Simulation summary

* rhombohedral CaIr<sub>6</sub>Al<sub>12</sub> (space group R-3m): r²SCAN calcium 3d density of states at the Fermi energy per eV per calcium atom 0.26, iridium 5d density of states at the Fermi energy per eV per iridium atom 0.27, aluminum 3p density of states at the Fermi energy per eV per aluminum atom 0.27